First-principles data

CrSbSe3 in Pnma, No. 62 | r²SCAN+rVV10 | shear modulus 25 GPa | Young's modulus 63 GPa
Mg2Ga3S6 in P1, No. 1 | r2SCAN | hole self-trapping energy 1.02 eV | depth of the self-trapped hole's level 2.17 eV
ZnGa3As3Te in R3m | r²SCAN+rVV10 | volume 24 Å³/atom
AgFe(CO3)(SeO3) in R3, No. 146 | r²SCAN+U | bulk modulus 85 GPa
V4O9 in Pbcn, No. 60 | r²SCAN+U | energy of formation -2.4 eV/atom
CrC16S7F48 in Cm | r²SCAN+rVV10 | volume 13 Å³/atom
CaYO2 in P4/nmm | a search for other structures (r²SCAN, from learned potentials' guesses) | height above the crystal of the lowest other structure that a search finds 20 meV per atom
TiNi3 in P63/mmc, No. 194 | r2SCAN | mean energy of a set of vacancies 2.11 eV